formula, symmetry, method, result
Ag1 Al2 La1 Si1, "I4mm, #107", r2SCAN, ⟨q_Bader⟩(La) 1.45 e; ⟨q_Bader⟩(Ag) -1.99 e; ⟨q_Bader⟩(Al) 1.25 e; ⟨q_Bader⟩(Si) -1.96 e
O3 Sb1 Sc1, "R3m, #160", r2SCAN, C11 187 GPa; C12 96.1 GPa; C13 43.7 GPa; C33 105 GPa; C44 24.7 GPa; C14 -5.9 GPa